DFT results

r2SCAN+rVV10 gives a neutral Sn atom on Si's site in adsorbate-free Si(001)-(2×1) strained biaxially by −3.0% in the surface plane (surface supercell of 2.22 nm²) (remark: this method missed its lab check) an E_seg(9→1), top layer, negative = favourable of -1.16 eV, an E_seg, 9th → 2nd layer (negative if favorable) of -0.35 eV, a segregation energy to the 3rd atomic layer from the 9th, between the dimer rows (negative = energetically favored) of -0.32 eV, an E_seg(9→3), site below a dimer row, negative = favourable of -0.24 eV, an E(layer 4, between dimer rows) − E(layer 9) of -0.25 eV and a fourth-layer segregation energy under a dimer row, referenced to the ninth layer, negative if favourable of 0.09 eV. r2SCAN+rVV10 gives a neutral As atom on Si's site in hydrogen-covered silicon (001) 2×1 surface (surface supercell of 2.36 nm²) (remark: this method missed its lab check) an E_seg(9→1), top layer, negative = favourable of 0.38 eV, an E_seg, 9th → 2nd layer (negative if favorable) of 0.00 eV, a segregation energy to the 3rd atomic layer from the 9th, between the dimer rows (negative = energetically favored) of 0.13 eV, an E_seg(9→3), site below a dimer row, negative = favourable of -0.04 eV, an E(layer 4, between dimer rows) − E(layer 9) of 0.08 eV and a fourth-layer segregation energy under a dimer row, referenced to the ninth layer, negative if favourable of 0.01 eV. r2SCAN+rVV10 gives a neutral Ge atom on Si's site in H-covered Si(001)-2×1, strained by −3.0% in its plane (surface supercell of 2.22 nm²) (remark: this method missed its lab check) an E_seg(9→1), top layer, negative = favourable of 0.08 eV, an E_seg, 9th → 2nd layer (negative if favorable) of -0.01 eV, a segregation energy to the 3rd atomic layer from the 9th, between the dimer rows (negative = energetically favored) of -0.02 eV, an E_seg(9→3), site below a dimer row, negative = favourable of 0.01 eV, an E(layer 4, between dimer rows) − E(layer 9) of -0.03 eV and a fourth-layer segregation energy under a dimer row, referenced to the ninth layer, negative if favourable of 0.03 eV.